Q: What does DFT (PBEsol) give for a free-standing 1.4 nm thick (111) film of Co in Fm-3m, No. 225 (7 atomic layers) (remark: not checked against measurements)?
A: The E − E_bulk per atom at 0 K is 0.230 eV per atom and the surface excess energy based on nominal area at 0 K is 2.48 J/m².

Task: estimate the r2SCAN meta-GGA result for a free-standing 1.97 nm diameter [111] nanowire of Nb in Im-3m, No. 229 (48 atoms per repeat) (remark: not checked against measurements).
Answer: E − E_bulk per atom at 0 K 0.533 eV per atom and surface excess energy based on nominal area at 0 K 2.30 J/m²

Q: What does r2SCAN meta-GGA give for a free-standing 0.48 nm diameter [10-10] nanowire of Os in P63/mmc, No. 194 (6 atoms per repeat) (remark: not checked against measurements; magnetic here, unlike the bulk, perhaps spuriously)?
A: The E − E_bulk per atom at 0 K is 2.917 eV per atom and the surface excess energy based on nominal area at 0 K is 3.96 J/m².

Q: What does RPBE on rescaled r²SCAN geometries give for a free-standing 2.37 nm thick (100) film of Mo in Im-3m, No. 229 (15 atomic layers) (remark: not checked against measurements)?
A: The E − E_bulk per atom at 0 K is 0.254 eV per atom and the surface excess energy based on nominal area at 0 K is 3.03 J/m².

Q: What does PBEsol on rescaled r²SCAN geometries give for a free-standing 0.57 nm diameter [100] nanowire of Ag in Fm-3m (6 atoms per repeat) (remark: not checked against measurements)?
A: The E − E_bulk per atom at 0 K is 0.940 eV per atom and the surface excess energy based on nominal area at 0 K is 1.27 J/m².

Task: estimate the RPBE on rescaled r²SCAN geometries result for a free-standing 1.23 nm thick (111) film of CoSi2 in Fm-3m, No. 225 (12 atomic layers, both faces Si-terminated and cut 0.77 Å above the next Co layer) (remark: not checked against measurements).
Answer: E − E_bulk per atom at 0 K 0.173 eV per atom and surface excess energy based on nominal area at 0 K 1.33 J/m²

Q: What does RPBE on rescaled r²SCAN geometries give for a free-standing 2.1 nm diameter [111] nanowire of Al in Fm-3m, No. 225 (151 atoms per repeat) (remark: not checked against measurements)?
A: The E − E_bulk per atom at 0 K is 0.180 eV per atom and the surface excess energy based on nominal area at 0 K is 0.92 J/m².

Task: estimate the r2SCAN meta-GGA result for a free-standing 0.95 nm diameter [110] nanowire of CuAl2 in I4/mcm, No. 140 (42 atoms per repeat, as Al28Cu14) (remark: not checked against measurements).
Answer: E − E_bulk per atom at 0 K 0.525 eV per atom and surface excess energy based on nominal area at 0 K 1.39 J/m²

Q: What does RPBE on rescaled r²SCAN geometries give for a free-standing 0.42 nm thick (110) film of RuAl in Pm-3m, No. 221 (2 atomic layers) (remark: not checked against measurements)?
A: The E − E_bulk per atom at 0 K is 0.855 eV per atom and the surface excess energy based on nominal area at 0 K is 2.12 J/m².

Q: What does PBEsol on rescaled r²SCAN geometries give for a free-standing 1.02 nm diameter [001] nanowire of MoSi2 in I4/mmm, No. 139 (48 atoms per repeat, as Mo16Si32) (remark: not checked against measurements)?
A: The E − E_bulk per atom at 0 K is 0.827 eV per atom and the surface excess energy based on nominal area at 0 K is 2.55 J/m².

Q: What does RPBE on rescaled r²SCAN geometries give for a free-standing 3.06 nm thick (100) film of Al3Sc in Pm-3m (15 atomic layers, both faces Al-terminated) (remark: not checked against measurements)?
A: The formation energy per atom relative to the bulk compound at 0 K (chemical potential of excess atoms taken from aluminum metal) is 0.078 eV per atom and the E_excess/A_nominal at 0 K (surplus atoms vs. metallic Al) is 1.09 J/m².

Task: estimate the r2SCAN meta-GGA result for a free-standing 1.46 nm diameter [110] nanowire of NiAl in Pm-3m (58 atoms per repeat, as Al29Ni29) (remark: not checked against measurements).
Answer: E − E_bulk per atom at 0 K 0.466 eV per atom and surface excess energy based on nominal area at 0 K 2.33 J/m²

Task: estimate the r2SCAN meta-GGA result for a free-standing 1.43 nm thick (0001) film of MoP in P-6m2 (9 atomic layers, both faces Mo-terminated) (remark: not checked against measurements).
Answer: formation energy per atom relative to the bulk compound at 0 K (chemical potential of excess atoms taken from molybdenum metal) 0.417 eV per atom and E_excess/A_nominal at 0 K (surplus atoms vs. metallic Mo) 3.32 J/m²

Q: What does r2SCAN meta-GGA give for a free-standing 1.01 nm diameter [100] nanowire of TaAs in I41md, No. 109 (16 atoms per repeat, as Ta8As8) (remark: not checked against measurements; partly reconstructed from the ideal cut)?
A: The E − E_bulk per atom at 0 K is 0.772 eV per atom and the surface excess energy based on nominal area at 0 K is 1.80 J/m².

Task: estimate the r2SCAN meta-GGA result for a free-standing 0.56 nm thick (111) film of PtAl in P213, No. 198 (8 atomic layers, unlike faces with the top one Pt-terminated and cut 0.87 Å above the next Al layer) (remark: not checked against measurements).
Answer: E − E_bulk per atom at 0 K 0.617 eV per atom and surface excess energy based on nominal area at 0 K 1.92 J/m²

Task: estimate the PBEsol on rescaled r²SCAN geometries result for a free-standing 0.31 nm thick (111) film of NiSi2 in Fm-3m, No. 225 (3 atomic layers, both faces Si-terminated and cut 0.78 Å above the next Ni layer) (remark: not checked against measurements).
Answer: E − E_bulk per atom at 0 K 0.679 eV per atom and surface excess energy based on nominal area at 0 K 1.30 J/m²